DFT results

Crystal; Space group; Case; Method; Remark; Result; lab value
(CH3)2NNH2(ads) → N(CH3)2(ads) + NH2(ads) on Cp-precovered Ir(111) (1.9 (Cp) per nm²); -; 1.61 nm² cell; harmonic transition-state theory on RPBE//rev-vdW-DF2; "the layer has a lower arrangement that the search missed; any barrier to entering the layer is left out; may be too fast, as any rise to the separated fragments isn't counted"; log10 of the reactive sticking probability at 300 °C, assuming no blocking by the layer -9.8; -
Si(OSiH3)(OH)2–OSiH3 + H2O (aqueous Si–O cleavage, SiO2 cluster model); -; no further explicit waters, etchant at 1 mol/L, associative path; B3LYP-D4/C-PCM; this method missed its lab check; rise in G at 25 °C evaluated between the same two points as the ωB97M-V barrier 156.9 kJ/mol; -
BaF2(111); -; reaction Ba* + 2 F* + HCl(g) → Ba vacancy + BaFCl(g) + HF(g) at a top Ba atom (originally bonded to 7 F), 1.48 nm² cell; ωB97M-V//r2SCAN+rVV10; r2SCAN+rVV10 missed its lab check on which materials etch; total reaction energy per atom removed 5.87 eV; -
amorphous InZnO_x (In/Zn = 5/1); -; "O atom (neighbours In at 2.02 Å (which has 5 O), In at 2.09 Å (5 O), In at 2.10 Å (3 O); 2.88 Å from the defect) at an O vacancy (charge 0; the missing O was bonded to 1 In and 2 Zn; nearest metals In at 1.7 Å, Zn at 1.7 Å, Zn at 2.6 Å, In at 3.5 Å and In at 3.6 Å)"; r2SCAN with a full core hole; "such values missed their lab check; a learned potential made the glass"; "chemical shift of the O K absorption edge onset vs. the same atom with the defect absent -0.12 eV; O K-edge absorption centroid shift relative to the same atom without the defect -0.14 eV"; -
SiH3Cl adsorbed on the Si-terminated NbSi2(10-12) surface pre-covered by 16.3 F nm⁻²; -; 1.53 nm² cell; RPBE//rev-vdW-DF2; "the same calculation in rev-vdW-DF2 missed its lab check on clean surfaces; the surface itself rearranges; an adsorbed state may be short-lived; it may split as it lands; the layer has a lower arrangement that the search missed; may include a further rebuilding of the surface"; surface binding energy of the adsorbate, E_b (negative if bound) 0.15 eV; -
Cu_In defect near the interface between amorphous HfO2 and the amorphous In3GaZn2O8 beneath it; -; 0.6 Å into the amorphous In3GaZn2O8 from interface 2, at a site bonded to 6 O; HSE06 hybrid DFT; "one site in one model; not converged with the cell's size; includes rebonding"; "vertical CTL (0 → -1) referenced to the VBM of a-In3GaZn2O8 2.56 eV; lattice relaxation energy following the vertical 0 → -1 transition 1.41 eV; offset ΔQ of the potential energy minima in the configuration coordinate diagram, 0/-1 16.2 amu^½ Å"; -
H/Si(100)-(2×1) at 1 ML coverage (one H on each dimerized Si); -; "band of the twist of CH2 bonded to C and Si (mixed with the rock of CH3 bonded to C; the higher in wavenumber of 2 such; one mode per cell) at the reacting site after the step Si-H* + Si(nPr)Cl3 → Si-Si(nPr)Cl2* + HCl, 1.2 nm² cell"; rev-vdW-DF2; "not checked against measurements; the product may have lower forms"; IR intensity per cell from the dynamic dipole normal to the surface 1.0 km/mol; -
adsorbed Ru(PF3)5 on Ru(0001) with preadsorbed NH at 5.7 per nm²; -; 1.59 nm² cell; rev-vdW-DF2; this method missed its lab check on clean surfaces; "surface binding energy of the adsorbate, E_b (negative if bound) -0.57 eV; coverage-induced change in adsorption energy from the clean surface (positive if weaker) -0.07 eV"; -
a-In–Ga–Zn–O with cation ratio In:Ga:Zn = 1:3:6; -; O atom (bonded to 1 In, 1 Ga and 1 Zn at 1.85 to 2.01 Å), defect-free, quenched sample 7; HSE06 on r2SCAN geometries; "such values missed their lab check; a learned potential made the glass"; ¹⁷O quadrupolar coupling constant C_Q 5.32 MHz; -
alpha-quartz SiO2; P3221; Ga on Si's site next to Zr on Si's site, net spin 2 μB at charge +1 and 1 μB at charge 0, in a metastable form at charge 0; HISS; "it has rearranged away from the named sites; the same atoms are lower as another defect"; "generalized coordinate change ΔQ, charge states +1/0 14.27 amu^½ Å; largest atomic displacement between the +1 and 0 charge states 1.27 Å"; -
hydroxylated α-Al2O3(0001) slab bearing 15.3 bridging OH per square nanometer of surface; -; "band of the Ru-C stretch of C bonded to O and Ru (mixed with the skeletal bend at C bonded to O and Ru; skeletal bend at Ru bonded to six C and O; one mode per cell) at the reacting site after the step Ru(chd)(CO)3 → Ru(chd)(CO)2* + CO (chd = 1,3-cyclohexadiene), 1.4 nm² cell"; GGA-PBEsol; "not checked against measurements; the product may have lower forms"; IR intensity per cell from the dynamic dipole normal to the surface 11 km/mol; -
one CO molecule on free-standing graphene with a six-atom hole (one ring) whose 6 rim atoms each carry one H; -; at the transition state for passing through; r2SCAN+rVV10; -; pore dilation (average lateral displacement of the closest sheet atoms away from the guest species) 0.10 Å; -
ZnF2 (bulk); P42/mnm; etch reaction ZnF2(s) + 2 CH3CN(g) → ZnF2(CH3CN)2(g); HSE06-D3(BJ)//r2SCAN+rVV10; only r2SCAN+rVV10 has a lab check's verdict; total reaction energy per atom removed 1.50 eV; -
SiH3N(CH3)2 adsorbed on Si-terminated MnP-type RhSi(011) (axes b < a < c) precovered with 12.6 Si per nm²; -; 1.58 nm² cell; RPBE//rev-vdW-DF2; "the same calculation in rev-vdW-DF2 missed its lab check on clean surfaces; the search may have missed a lower arrangement of the layer"; surface binding energy of the adsorbate, E_b (negative if bound) 0.33 eV; -
monoclinic ZrO2; -; vacancy–fluorine defect pair (v_O–F_O), in the lowest form on its migration path; GGA-PBEsol; "a rival form or path lies close; not checked against measurements"; "ΔV_rel (q = +1, E_F = E_V) -2.9 Å^3; V_rel (q = +1, E_F = CBM) -1.9 Å^3"; -
second transition state in the aqueous cleavage of the Si-O bond of Si(OH)2-O in the ring Si(OH)2O(SiH2O) (a cluster model of strained SiO2) by H2PO4⁻; -; "3 further explicit waters, etchant at 1 mol/L, associative path; at this point: Si-O breaks"; ωB97M-V/SMD//B3LYP-D4; -; "Si-O Wiberg bond order (bond to the leaving group) 0.31; IAO atomic charge at the Si centre 1.86 e; IAO-derived partial atomic charge on the O being displaced -1.03 e"; -
hexagonal La2O3; P-3m1; Ge on La's site next to interstitial H, charge +1, spin 1/2, about Cs symmetry; PBEsol on HSE06 geometries; this charge is never the stable one; "integrated spin density summed over all Ge sites 0.31 electrons; integrated spin density summed over all H sites 0.10 electrons; integrated spin density summed over all La sites 0.09 electrons; integrated spin density summed over all O sites 0.51 electrons"; -
gas-phase silylation Ir(hfac)(CO)2 + SiH4 → Ir(SiH3)(CO)2 + Hhfac; -; Hhfac: hexafluoroacetylacetone (enol), hfac: hexafluoroacetylacetonate; PW6B95-D3(BJ)//ωB97X-D3(BJ); not checked against measurements; heat of reaction ΔH at 298 K 128.7 kJ/mol; -
Tl substituting for Au at the Σ9 (221)[1-10] symmetric tilt grain boundary in fcc Au; -; one Tl atom per 0.51 nm² of boundary, pulled along its normal at 0 K with the lateral lattice held, 76-site bicrystal 5.8 Å across at its narrowest with boundaries 13 Å apart; r2SCAN meta-GGA; "not checked against measurements; a rearranged structure's, as it gave way in part first, so it may depend much on the loading steps; usually a few % past an instability"; ideal tensile strength (maximum normal stress) 7.0 GPa; -
TaCl5 on unpassivated AlN(10-10); -; coverage 1.08 per nm², intact; RPBE-D3//r2SCAN+rVV10; "not checked against measurements; partly dissociated, with a bond stretched by over 18%; at best metastable, as a reacted form is lower in r2SCAN+rVV10"; adsorption energy, negative when adsorption is favourable -5.16 eV; -
bare Co(0001); -; ordered monolayer of the alkyne C20H38 (R-C≡CH → RCC* + ½ H2, R = octadecyl), 4.76 molecules per nm², 1 per cell; optB88-vdW on rev-vdW-DF2 geometries; "not checked against measurements; uncertain by about 0.2 μB"; change in spin moment of the ferromagnetic slab upon adsorption -2.0 μB per molecule; -
aqueous [TiO(C6H5NO2)(H2O)4]²⁺ ion; -; "distorted octahedral, singlet, ligand bound by 1 carboxyl O, protonated at ring N; ligand, in any protonation state: picolinate"; ωB97M-V/SMD//B3LYP-D4 with no outer waters; -; "IAO charge on Ti 1.45 e; intrinsic atomic orbital charge on the picolinate ligand 0.41 e; q_IAO(O_oxo) -0.57 e; mean IAO fragment charge per aquo ligand 0.18 e; maximum hydrogen IAO charge 0.457 e"; -
4H-SiC; P63mc, no. 186; aluminum replacing carbon (Al_C), on the hexagonal site of C, net spin 1 μB at charge 0 and 0 μB at charge -1, in a metastable form at charge -1; HSE06 hybrid DFT; the same atoms are lower as another defect; "(0/-) thermodynamic transition level above the valence band edge 1.85 eV; (0/-) thermodynamic transition level below the conduction band edge 1.29 eV"; SiC (4H, P63mc): defect level above the valence band 0.2 eV (for Al, acceptor), defect level above the valence band 200 meV (for Al, acceptor, approximate)
ScCp3 adsorbed on Al/Sc-terminated Al3Sc(111) precovered with 3.4 C2H5 per nm²; -; 2.03 nm² cell; rev-vdW-DF2; the layer rearranges into a higher form than its reference, and a lower one may exist; "smallest bond length between C of the adsorbate and Sc of the surface 2.53 Å; longest intra-adsorbate Sc-C bond length 2.52 Å; d_max(C-C) within the adsorbate 1.45 Å"; -
undercoordinated Si site (one dangling bond, three bonds to Si) occupied by B instead of Si near the interface between a film of HfO2 and its Si(001) substrate; -; 0.7 Å into the Si from interface 2, the lower (001) face of Si against HfO2; HSE06 hybrid DFT; "one site in one model; this method missed its lab check"; 0/-1 CTL with respect to the VBM of Si 0.82 eV; -
Cl on O's site in amorphous In-Zn oxide (In:Zn = 2:1); -; at an O site originally bonded to In at 2.05 Å, In at 2.10 Å, In at 2.20 Å, In at 2.34 Å, Fermi level at the conduction band minimum, against ½Cl2 and ½O2; DD-PBE0; "a learned potential made the glass; not checked against measurements; one site in one model"; defect formation energy E^f[X^q] for q = +1 1.17 eV; -
zinc solute at the Σ11[1-10](332) symmetrical tilt grain boundary in face-centered cubic copper; -; substituting for Cu 0.6 Å from the boundary plane, one solute atom per 1.20 nm²; r2SCAN meta-GGA; this method missed its lab check; dopant or impurity segregation energy, bulk Cu substitutional site as zero (negative if trapped) -0.01 eV; -
aqueous-phase Si–N bond scission by H3PO4 + H3O⁺ in the SiCN model cluster Si(CH3)(NH2)2-NHSiH3; -; 3 further explicit waters, etchant at 1 mol/L, its parts already together, associative path; r2SCAN-D4/SMD//B3LYP-D4; "this method missed its lab check; probably overstates the barrier, as another protonated group would leave first; ωB97M-V's Si-N barriers are far below those from measured etch rates"; "Gibbs energy of activation at 25 °C taken as the largest increase from the reactants or any preceding minimum 43.2 kJ/mol; common logarithm of the transition-state theory (TST) rate per bond per second with 1 molar pre-associated etchant at 25 °C 5.2"; -
a-In–Ga–Zn–O with cation ratio In:Ga:Zn = 1:4:1; -; O atom (bonded to 4 Ga at 1.94 to 2.01 Å), defect-free, quenched sample 7; HSE06 on r2SCAN geometries; "such values missed their lab check; a learned potential made the glass"; ¹⁷O quadrupolar coupling constant C_Q -1.57 MHz; -
adsorbed O3 on Rh(111) (cyclopentadienyl precoverage 1.9 nm⁻²); -; 1.57 nm² cell; rev-vdW-DF2; "includes a transfer of charge that depends on the cell, and is probably overstated; an adsorbed state may be short-lived; only a state on top of the layer, and a chemisorbed one may have been missed; it may split as it lands"; d_max(O-O) within the adsorbate 1.34 Å; -
aqueous cleavage of the Si-O bond of Si(CH=CH2)(CH3)2-OSiH3 (a cluster model of a silylated oxide or low-k film) by water (helped by H3PO4); -; 3 further explicit waters, etchant at 1 mol/L, associative path; ωB97M-V/SMD//B3LYP-D4; this method missed its lab check; "gas-phase electronic energy component of the Gibbs free energy of activation at 25 °C 55.8 kJ/mol; continuum solvation contribution to ΔG‡ at 25 °C -13.8 kJ/mol; zero-point correction to the Gibbs free energy barrier at 25 °C 3.6 kJ/mol; finite-temperature enthalpy correction to the Gibbs free energy barrier (without ZPVE) at 25 °C -0.4 kJ/mol; ΔG‡ − ΔH‡ at 25 °C (entropic term, −TΔS‡) 57.2 kJ/mol"; -
reactant complex of the gas-phase reaction Mo(cyclo[CH2CHCHCHCHCHCH])(CO)2 + Si(OH)(OSiH3)3 → MoH(OSi(OSiH3)3)(cyclo[CH2CHCHCHCHCHCH])(CO)2; -; "singlet; second reactant: a molecular model of a lone silanol; surface modeled: silica"; ωB97X-D3(BJ); -; "entropy relative to the separated reactants at 298 K and 1 bar -225.9 J/(mol K); Mo–Si bond length (additional bond between the reactants) 2.48 Å; MBO of the extra Mo–Si bond between the two reactants 0.71; Mo–H bond length (additional bond between the reactants) 1.74 Å; MBO of the extra Mo–H bond between the two reactants 0.54; C–Si bond length (additional bond between the reactants) 2.64 Å"; -